Crystal; Symmetry; Functional; Calculated E_gap [eV]
tetragonal Hg3Se4Zn; I-42m; HSE06; 0.35